With ωB97M-V/SMD//B3LYP-D4, we obtain for the aqueous oxidation of the Si-H bond of Si(GeH3)3-H (a cluster model of SiGe) by H2SO5 (3 further explicit waters, etchant at 1 mol/L, its parts already together, one-step oxidation) (remark: this method missed its lab check; probably too high, as this functional overestimates saddles with a long O-O bond) a Gibbs energy of the transition state relative to the separated reactants (Si-O forms, H-O forms, Si-H breaks, O-O breaks and 2 H transfers, 25 °C) of 135.8 kJ/mol.

With ωB97M-V/SMD//B3LYP-D4, we obtain for the aqueous oxidation of the Si-H bond of Si(GeH3)3-H (a SiGe cluster model) by H2O2 with HCl (3 extra explicit H2O, preassociated etchant at 1 mol/L, concerted oxidation) (remark: this method missed its lab check; probably too high, as this functional overestimates saddles with a long O-O bond) a Gibbs energy of the transition state relative to the separated reactants (Si-O forms, H-O forms, Si-H breaks, O-O breaks and H transfer, 25 °C) of 138.5 kJ/mol.

With ωB97M-V/SMD//B3LYP-D4, we obtain for the aqueous-phase oxidation of Si(GeH3)3-GeH3 (a model cluster for SiGe) with H2SO5 at the Si-Ge bond (3 extra explicit H2O, preassociated etchant at 1 mol/L, concerted oxidation) (remark: this method missed its lab check; probably too high, as this functional overestimates saddles with a long O-O bond) a Gibbs energy of the transition state relative to the separated reactants (Si-O forms, Ge-O forms, Si-Ge breaks, O-O breaks and 2 H transfers, 25 °C) of 140.2 kJ/mol.